DFT results

Formula, Symmetry, Case, Functional, Remark, Result, observed
monoclinic Ag3 Cs2 K1 O6, C2/m, -, r2SCAN+D4, doubtful: it includes the strain energy of another functional's geometry, energy of formation -0.75 eV/atom, -
monoclinic Ni5 Pd1, C2/m, in the ferromagnetic phase, SOGGA, -, density of states within about 0.4 eV of the Fermi level 1.514 states/eV per atom; spin polarisation near the Fermi level -64.70 %; largest spin moment on one atom 0.675 μB, -
monoclinic Cu1 Pd1 Rh6, C2/m, "under biaxial strain of +1.5% in the (001) plane, other dimensions fixed", DFT (r2SCAN), -, mean distance to the nearest neighbour 2.667 Å; shortest distance from Pd to its first shell of neighbours 2.698 Å; longest distance from Pd to its first shell of neighbours 2.737 Å, -
Cs3RhF6, C2/m, +2% uniaxial strain along [010], B3PW91, -, theoretical smallest direct gap 4.810 eV, -
TaW6Mo, P4/mmm, -, HSE12s, -, density of states within about 0.2 eV of the Fermi level 0.304 states/eV per atom, -
CoPSe, P21/c, "+2.4% biaxial strain in the (100) plane, other dimensions held", TPSS, -, theoretical band gap 0.00 eV, -
Pb2Nd2ZnW2O12, R-3, -, hybrid DFT (HSE06), -, largest spin moment on one atom 2.826 μB, -
trigonal ordered MgS₀.₅Se₀.₂₅Te₀.₂₅, P3m1, "(0001) biaxial strain, ε = -1%", HSE06@PBE, -, theoretical smallest direct gap 2.150 eV, -
monoclinic S4 V1 W1, C2/m, -, rVV10, -, density 5.574 g/cm³; mean distance to the nearest neighbour 2.392 Å; lattice constant a 24.68 Å; lattice constant b 3.220 Å; lattice constant c 5.588 Å; β of the conventional cell 103.1 °, -
BaCoGa6, P4/mmm, at 15 GPa, rev-vdW-DF2, -, theoretical band gap 0.00 eV, -
trigonal ordered In₀.₅Ga₀.₅P, P3m1, "(0001) biaxial strain, ε = -1.5%", DFT (r2SCAN), -, "hole mass (harmonic mean over directions) 0.292 m_e; energy relative to the unstrained cell 5.788 meV/atom; mean in-plane stress, positive in tension -2.663 GPa", -
rhombohedral N4 Sc3 Sn2, R3̄m, -, DFT (PBEsol), -, lowest optical phonon at the zone centre (negative if imaginary) -195.4 cm⁻¹, -
orthorhombic Au1 Li2, Immm, -, PET-OMAD-S (machine-learned potential), -, volume 14.9 Å³/atom, -
MnB4, Immm, +1.2% biaxial strain in the (100) plane, DFT (PBEsol), -, lattice constant a 2.917 Å; lattice constant b 4.644 Å; lattice constant c 5.411 Å; density 4.448 g/cm³; mean distance to the nearest neighbour 1.792 Å; shortest distance from B to its first shell of neighbours 1.723 Å, unstrained MnB4 (monoclinic): density 4.45 g/cm³ (theoretical density)
GaAl3P4, Pmm2, -, GW (G0W0 from r2SCAN), -, theoretical band gap 2.48 eV, -
rhombohedral Al1 Bi2 O6 Ru1, R3̄, "(0001) biaxial strain, ε = +1.5%", DFT (r2SCAN), -, lattice constant a 5.696 Å; lattice constant c 12.72 Å; density 8.949 g/cm³; mean distance to the nearest neighbour 2.034 Å; shortest distance from Bi to its first shell of neighbours 2.380 Å; longest distance from Bi to its first shell of neighbours 2.430 Å, -
TaVB4, Pmma, -, HSE12s, -, theoretical band gap 0.00 eV, -
trigonal Pt2 S3 Se3 Sn1, P3m1, "(0001) biaxial strain, ε = -2.4%", PET-OMat-S+D3(BJ) (machine-learned potential), doubtful: it relaxed to a cell whose proportions differ from the given one's by over 8%, "energy relative to the unstrained cell 12.92 meV/atom; mean in-plane stress, positive in tension -4.334 GPa", -
tetragonal C4 Co1 O4 Rb1, I4̄, -, PET-OMat-S (machine-learned potential), without LO-TO splitting, top optical phonon 1998 cm-1, -
rhombohedral Cu1 Ga1 O6 Si2, R3, 10 GPa, TASK, doubtful, hole mass (harmonic mean over directions) 4.740 m_e, -
WMo3Se8, P-6m2, "-3% biaxial strain in the (0001) plane, other dimensions held", DFT (r2SCAN), -, theoretical band gap 1.05 eV, -
trigonal Hg1 Mg5 S4 Te2, P3m1, -, DFT (PBEsol), -, volume 26.3 Å³/atom, -
triclinic Li3 Na1 O4 Pt1, P1, "ordered, space group Cm, 54% unlike pairs", MACE-MPA-0 (machine-learned potential), -, energy relative to the Cm order with 58% unlike pairs 52.95 meV/atom, -
monoclinic Al1 As3 Ga2, Cm, -, DFT (PBEsol), -, volume 22.8 Å³/atom, -